DFT results

At the DFT (r2SCAN) level, Zr5C4N (R-3m) shows a formation energy from the elements of -1.22 eV per atom.
In experiments on Al3Mn (phase not stated), the formation enthalpy is -15.3 kcal/mol (298 K). At the r²SCAN+rVV10 level, Al3Mn (I4/mmm) shows a formation energy from the elements of -0.22 eV per atom.
According to r²SCAN+rVV10, Th6PtC4 (C2/m) has a formation energy from the elements of -0.45 eV per atom.
At the hybrid DFT (HSE06) level, GaCu2BSe4 (I-4) shows a formation energy from the elements of -0.43 eV per atom.
At the DFT (r2SCAN) level, Al3CoO6 (R3) shows a formation energy from the elements of -2.80 eV per atom.
At the DFT (r2SCAN) level, Al5Mn2Ti (I4/mmm) shows a formation energy from the elements of -0.39 eV per atom.
At the r²SCAN+U level, VTi2O5 (Cmcm) shows a formation energy from the elements of -3.02 eV per atom.
According to DFT (r2SCAN), InPtGe (P4/nmm) has a formation energy from the elements of -0.45 eV per atom.
At the DFT (r2SCAN) level, V2MoOs (Fm-3m) shows a formation energy from the elements of -0.37 eV per atom.
At the DFT (r2SCAN) level, AlSmCaO4 (I4mm) shows a formation energy from the elements of -3.49 eV per atom.
At the DFT (r2SCAN) level, Mg2CaN2 (P-3m1) shows a formation energy from the elements of -0.99 eV per atom.
According to DFT (r2SCAN), AuRb2I4 (P4/mmm) has a formation energy from the elements of -1.01 eV per atom.
At the HSEsol level, HgYCsSe3 (Cmcm) shows a formation energy from the elements of -1.45 eV per atom.
According to r²SCAN+rVV10, HgAg2I4 (P-42m) has a formation energy from the elements of -0.29 eV per atom.
According to DFT (r2SCAN), HfTiN2 (P4/mmm) has a formation energy from the elements of -1.89 eV per atom.
According to DFT (r2SCAN), Sc3Te2Se2 (C2/m) has a formation energy from the elements of -1.69 eV per atom.
At the r²SCAN+rVV10 level, ZnCuKTe2 (Cm) (spin-restricted) shows a formation energy from the elements of -0.62 eV per atom.
According to DFT (r2SCAN), LiSc4Se5S (C2/m) has a formation energy from the elements of -1.93 eV per atom.
According to DFT (r2SCAN), Nb4MoSe2S2 (C2/m) has a formation energy from the elements of -0.82 eV per atom.
At the DFT (r2SCAN) level, inverse Heusler RuMn2Si shows a formation energy from the elements of -0.37 eV per atom.
At the DFT (r2SCAN) level, CaNiSn2 (Cmcm) shows a formation energy from the elements of -0.47 eV per atom.
According to DFT (r2SCAN), Au2BaP4 (Fddd) has a formation energy from the elements of -0.58 eV per atom.
At the r²SCAN+rVV10 level, ZnCu2SiTe2S2 (C2) shows a formation energy from the elements of -0.38 eV per atom.
According to DFT (r2SCAN), pyrite-type CdS2 has a formation energy from the elements of -0.49 eV per atom.
According to DFT (r2SCAN), Sn7Sc3 (Cmmm) has a formation energy from the elements of -0.35 eV per atom.
At the DFT (r2SCAN) level, Ni4Pr3Ge4 (Immm) shows a formation energy from the elements of -0.73 eV per atom.
According to r²SCAN+rVV10, PbOHBr (C2/m) has a formation energy from the elements of -1.19 eV per atom.
At the DFT (r2SCAN) level, 211 MAX phase AlTa2C shows a formation energy from the elements of -0.59 eV per atom.
At the DFT (r2SCAN) level, SrVO6P (P21/c) shows a formation energy from the elements of -2.82 eV per atom.
According to DFT (r2SCAN), MnRhAl2 (P4/mmm) has a formation energy from the elements of -0.71 eV per atom.
At the rev-vdW-DF2 level, Cs2O2Br (C2/m) shows a formation energy from the elements of -1.31 eV per atom.
At the hybrid DFT (HSE06) level, YAgCs2Br6 (Fm-3m) shows a formation energy from the elements of -1.77 eV per atom.